PBEsol gives interstitial P (P_i) in c-BAs (charge +1) (remark: from a small supercell, whose images affect the defect strongly) a shortest P–B interatomic distance of 1.79 angstrom, a radial force constant of the shortest P–B pair of 21.8 eV/Å², a phosphorus–arsenic distance for the 2 closest arsenic neighbors of 2.23 angstrom, a P–As bond-stretching force constant (2 nearest As neighbours) of 11.3 eV/Å², a distance from P to each of its 2nd to 3rd closest B neighbors of 2.52 angstrom and a P–B stretching force constant for the 2nd to 3rd nearest B atoms of 1.6 eV/Å².